Calculated properties

formula	space group	functional	remark	excess enthalpy over a mechanical mixture of R3m CdAlAsSe and R3m CdAlSbSe [meV/atom]
Cd₃Al₃Sb₂AsSe₃	Cm	AM05	doubtful: it includes the strain energy of another functional's geometry	-0.286